[PW91] HfW2TaO8 (space group P2/m): density of states within about 0.4 eV of the Fermi level = 0.481 states/eV per atom
[DFT-PBEsol] VCoSi (space group Pnma, No. 62): density of states within about 0.4 eV of the Fermi level = 0.796 states/eV per atom
[rev-vdW-DF2] CrTaTe₄ (space group P2/m, No. 10), ↑↓↑↓ spin stacking of (001) planes: density of states within about 0.4 eV of the Fermi level = 0.468 states/eV per atom, largest spin moment on one atom = 2.634 μB, energy relative to the ferromagnetic start = -4.75 meV per Cr atom
[DFT-PBE] TeSO₆ (space group I4/mmm, No. 139), at 7.5 GPa (remark: doubtful: the average over energy may be far from the value at the Fermi level itself, and can even change the other way): density of states within about 0.4 eV of the Fermi level = 0.661 states/eV per atom
[DFT-PBEsol] Hf2Ti5N7 (space group Immm), -3.6% biaxial strain in the (001) plane, other dimensions held: density of states within about 0.4 eV of the Fermi level = 0.351 states/eV per atom, energy relative to the unstrained cell = 62.48 meV/atom, mean in-plane stress, positive in tension = -30.11 GPa
[DFT-PBEsol] Ti3VO8 (space group P-4m2) (remark: doubtful): density of states within about 0.4 eV of the Fermi level = 0.245 states/eV per atom, spin polarisation near the Fermi level = 84.22 %
[DFT-PBEsol] Nb2CN (space group Cmmm), +2.25% shear strain between [010] and [001]: density of states within about 0.4 eV of the Fermi level = 0.398 states/eV per atom, energy relative to the unstrained cell = 2.420 meV/atom, shear stress = 3.129 GPa
[DFT (LDA)] RuCo3PdSi10 (space group Cm), at 12 GPa: density of states within about 0.4 eV of the Fermi level = 0.238 states/eV per atom